DFT results

RPBE run on tremolite (Ca₂Mg₅Si₈O₂₄H₂) (remark: of the electrons alone, at long wavelengths) finished: refractive index = 1.64, linear birefringence = 0.0400 [experiment: refractive index = 1.622 (tremolite, at 589 nm, single value for birefringent mineral), size of the birefringence = 0.0265 (tremolite, single crystal)]